Crystal & System & Functional & Remark & Reaction energy of the ligand's uptake [eV] \\
\hline
fluorinated (-111) surface of monoclinic HfO2 with 18.3 F atoms per nm² & reaction Hf(OH)2* + F* + H2O(g) → Hf(OH)3* + HF(g) at a top Hf atom (originally bonded to 6 F; already out on the surface, 6.3 Å from its lattice site), surface: rebuilt, cell area: 1.31 nm² & r2SCAN+rVV10 & not checked against measurements; includes a rearrangement of the surface; the surface has many rebuilt forms, and lower ones may exist; the surface is metastable, as it has a lower form & 0.00 \\
uncovered (110) surface of GeO2 in the rutile structure & reaction Ge(hfac)* + Hhfac(g) → Ge(hfac)2* + H* (on O) at a top Ge atom (originally bonded to 5 O), 1.43 nm² slab cell & ωB97M-V//r2SCAN+rVV10 & not checked against measurements; a state may be metastable; sensitive to the slab's thickness & 0.36 \\
(0001) surface of GaN with an Cl : top-Ga ratio of 3 : 4 & reaction Ga* + Cl* + CF3COOH(g) → Ga(CF3COO)* + HCl(g) at a top Ga atom (originally bonded to 3 N and 2 Cl), 1.05 nm² slab cell & ωB97M-V//r2SCAN+rVV10 & not checked against measurements; the polar slab has an unscreened field & -0.76 \\
β-PbF2(111) & reaction Pb(PMe3)* + PMe3(g) → Pb(PMe3)2* at a top Pb atom (originally bonded to 7 F), 1.35 nm² cell & ωB97M-V//r2SCAN+rVV10 & not checked against measurements; a state may be metastable; crowded by its periodic images & 0.86 \\
amorphous-state HfF4 & reaction Hf(NMe2)3* + F* + HNMe2(g) → Hf(NMe2)4* + HF(g) at a top Hf atom (originally bonded to 6 F), 1.39 nm² slab cell & ωB97M-V//r2SCAN+rVV10 & not checked against measurements; a state may be metastable; one site of one small amorphous model & 2.19 \\
α-AlF3(11-20) & reaction Al(C2H5)* + F* + Zn(C2H5)2(g) → Al(C2H5)2* + ZnF(C2H5)(g) at a top Al atom (originally bonded to 5 F), 1.39 nm² cell & ωB97M-V//r2SCAN+rVV10 & not checked against measurements; a state may be metastable & 2.08 \\
fluorinated α-Al2O3(0001), with 10.2 F per nm² & reaction Al(THF)* + THF(g) → Al(THF)2* at a top Al atom (originally bonded to 3 F and 3 O), in a rebuilt form of the surface, 1.37 nm² cell & r2SCAN+rVV10 & not checked against measurements; a state may be metastable; the surface has many rebuilt forms, and lower ones may exist & -0.51 \\
SnF4(001) & reaction Sn(N2H4)* + N2H4(g) → Sn(N2H4)2* at a top Sn atom (originally bonded to 6 F), 1.65 nm² cell & HSE06-D3(BJ)//r2SCAN+rVV10 & not checked against measurements & -1.27 \\
(111) surface of BaF2 & reaction Ba(Me2amd)* + F* + H(Me2amd)(g) → Ba(Me2amd)2* + HF(g) (Me2amd = N,N'-dimethylacetamidinate) at a top Ba atom (originally bonded to 7 F), 1.48 nm² slab cell & ωB97M-V//r2SCAN+rVV10 & not checked against measurements & 1.13 \\
AlN(0001), with three F for every four top Al atoms & reaction Al(OCH3)2* + F* + CH3OH(g) → Al(OCH3)3* + HF(g) at a top Al atom (originally bonded to 3 N and 3 F), 1.33 nm² cell & r2SCAN+rVV10 & not checked against measurements; a state may be metastable; the polar slab has an unscreened field & 0.10 \\
(10-10) surface of LaCl3 & reaction La* + Cl* + HCOOH(g) → La(HCOO)* + HCl(g) at a top La atom (originally bonded to 8 Cl), 1.96 nm² slab cell & r2SCAN+rVV10 & not checked against measurements & -0.33 \\
sixfold-coordinated site on GaF3(01-12) & reaction Ga(OCH3)2* + F* + Si(CH3)3(OCH3)(g) → Ga(OCH3)3* + SiF(CH3)3(g) at a top Ga atom (originally bonded to 6 F), 2.01 nm² slab cell & HSE06-D3(BJ)//r2SCAN+rVV10 & not checked against measurements; a state may be metastable & -0.09 \\
(110) surface of CoF2 & reaction Co* + F* + Sn(acac)2(g) → Co(acac)* + SnF(acac)(g) at a top Co atom (originally bonded to 5 F), 1.25 nm² slab cell & RPBE//r2SCAN+rVV10 & not checked against measurements; its electronic state is in doubt & -0.34 \\
(01-12) surface of InF3 & reaction In(dmae)* + F* + Hdmae(g) → In(dmae)2* + HF(g) (dmae = 2-dimethylaminoethoxide) at a top In atom (originally bonded to 6 F), 1.17 nm² slab cell & HSE06-D3(BJ)//r2SCAN+rVV10 & not checked against measurements & -0.43 \\
β-ZrF4(100) + 1 ZrF4 unit & reaction Zr(OCH3)3* + F* + CH3OH(g) → Zr(OCH3)4* + HF(g) at the added Zr atom (originally bonded to 6 F), 1.54 nm² slab cell & r2SCAN+rVV10 & not checked against measurements & 0.29 \\
MnCl2(10-14) & reaction Mn(PEt3)* + PEt3(g) → Mn(PEt3)2* at a top Mn atom (originally bonded to 5 Cl), 1.58 nm² cell & ωB97M-V//r2SCAN+rVV10 & not checked against measurements; a state may be metastable & -0.47 \\
bare CuO(111) & reaction CuCl2(NH3)* + NH3(g) → CuCl2(NH3)2* at a top Cu atom (originally bonded to 3 O), 1.39 nm² cell & HSE06-D3(BJ)//r2SCAN+rVV10 & not checked against measurements; a state may be metastable; an electron also moves, which the equation doesn't show; another spin state is close in energy; r2SCAN+rVV10 distorts this crystal's cell & -0.81 \\
fluorinated rutile SnO2(110) slab with 9.3 surface F per nm² & reaction Sn(C2H5)* + F* + C2H6(g) → Sn(C2H5)2* + HF(g) at a top Sn atom (originally bonded to 5 O and 1 F), 1.29 nm² slab cell & r2SCAN+rVV10 & not checked against measurements; a state may be metastable; sensitive to the slab's thickness & 3.46 \\
bare hexagonal La2O3(0001) & reaction LaCl3* + PMe3(g) → LaCl3(PMe3)* at a top La atom (originally bonded to 6 O), 1.20 nm² cell & r2SCAN+rVV10 & not checked against measurements; a state may be metastable & -0.46 \\
(110) surface of CuCl & reaction Cu(PEt3)* + PEt3(g) → Cu(PEt3)2* at a top Cu atom (originally bonded to 3 Cl), 1.60 nm² slab cell & HSE06-D3(BJ)//r2SCAN+rVV10 & not checked against measurements; the whole slab distorted, so it may not be the real surface & -1.40 \\
(111) surface of SrF2 & reaction Sr* + F* + CH3COOH(g) → Sr(CH3COO)* + HF(g) at a top Sr atom (originally bonded to 7 F), 1.29 nm² slab cell & ωB97M-V//r2SCAN+rVV10 & not checked against measurements & 0.18 \\
chlorinated monoclinic HfO2(-111), with 9.2 Cl per nm² & reaction Hf(CF3COO)3* + Cl* + CF3COOH(g) → Hf(CF3COO)4* + HCl(g) at a top Hf atom (originally bonded to 4 O and 3 Cl), 1.31 nm² cell & r2SCAN+rVV10 & not checked against measurements; includes the strain of a crowded layer; may include a rearrangement of the surface & -0.19 \\
bare (100) facet of MgO & reaction MgCl2* + DME(g) → MgCl2(DME)* (DME = 1,2-dimethoxyethane) at a top Mg atom (originally bonded to 5 O), 1.41 nm² slab cell & RPBE//r2SCAN+rVV10 & not checked against measurements; a state may be metastable & 0.19 \\
fluorinated bixbyite In2O3(111), with 3.4 F per nm² & reaction In(tfac)* + F* + Htfac(g) → In(tfac)2* + HF(g) (tfac = trifluoroacetylacetonate) at a top In atom (originally bonded to 3 O and 3 F), 1.78 nm² cell & HSE06-D3(BJ)//r2SCAN+rVV10 & not checked against measurements; a state may be metastable & 0.28 \\